DFT results

formula; symmetry; system; theory; result
Cs2NbBr2I4 (110) surface; C2/m, monoclinic; 13.6 Å slab; r²SCAN; D(E) averaged from about 0.2 eV below to about 0.2 eV above EF 1.102 states/eV per atom
Mg3Rh2PdIn3; P-62m, hexagonal; neutral In vacancy (V_{In}), 27-atom supercell, referenced to the pure elements; SevenNet-0 (machine-learned potential); defect formation enthalpy ΔHf 1.52 eV